Simulation summary

At the r2SCAN meta-GGA level, the 193Ir Mössbauer resonance in Sr2RhIrGa4 [Amm2] shows a quadrupolar splitting for Ir of 2.85 mm/s, an electric field gradient (EFG) Vzz at iridium nuclei of 18.5 ×10²¹ V/m² and an asymmetry parameter η of the Ir EFG tensor of 0.04.

At the r2SCAN meta-GGA level, the 197Au Mössbauer resonance in La2AuGa3 [Fmmm] shows a quadrupolar splitting for Au of 5.37 mm/s, an electric field gradient (EFG) Vzz at gold nuclei of 50.6 ×10²¹ V/m² and an asymmetry parameter η of the Au EFG tensor of 0.02.